DFT results

| Formula | Symmetry | System | Theory | Result |
|---|---|---|---|---|
| VN | P-6m2 | on the lattice of NbN | DFT-PBEsol | mean nearest-neighbor separation 2.215 Å; average distance from the V site to its 6 nearest neighbors 2.215 Å |
| C3Ge3Si4Sn2 | #156 | uniaxial [1-100] strain of +1.6%, laterally clamped | rev-vdW-DF2 | mean nearest-neighbor separation 2.137 Å; shortest center-to-vertex distance in the Sn coordination polyhedron 2.107 Å; longest Sn–neighbour distance in the first coordination sphere 2.286 Å |
| AlN2Y | #123 | at the lattice parameters of YScN2 | DFT-PBEsol | mean nearest-neighbor separation 2.337 Å; average distance from the Al site to its 6 nearest neighbors 2.342 Å |
| GeNi3PdSi3 | #6 | (100) in-plane biaxial strain of -2.25%, no out-of-plane cell relaxation | DFT-PBEsol | mean nearest-neighbor separation 2.290 Å; shortest center-to-vertex distance in the Ge coordination polyhedron 2.267 Å; longest Ge–neighbour distance in the first coordination sphere 2.757 Å |
| monoclinic hafnium(IV) oxide | - | (010) in-plane biaxial strain of -4.5%, no out-of-plane cell relaxation | DFT-PBE | mean nearest-neighbor separation 2.039 Å; shortest center-to-vertex distance in the O coordination polyhedron 2.010 Å; longest O–neighbour distance in the first coordination sphere 2.174 Å |
| FeMn3P4 | #6 | (010) in-plane biaxial strain of +1.5%, no out-of-plane cell relaxation | DFT-PBE | mean nearest-neighbor separation 2.278 Å; shortest center-to-vertex distance in the Fe coordination polyhedron 2.251 Å; longest Fe–neighbour distance in the first coordination sphere 2.395 Å |
| HfLaNO2 | #51 | at the lattice parameters of LaTiNO2 | DFT-r2SCAN | mean nearest-neighbor separation 2.073 Å; average distance from the Hf site to its 6 nearest neighbors 1.988 Å |
| GeO6Si2 | #5 | (100) in-plane biaxial strain of +1.6%, no out-of-plane cell relaxation | DFT-PBEsol | mean nearest-neighbor separation 1.640 Å; shortest center-to-vertex distance in the Ge coordination polyhedron 1.741 Å; longest Ge–neighbour distance in the first coordination sphere 1.744 Å |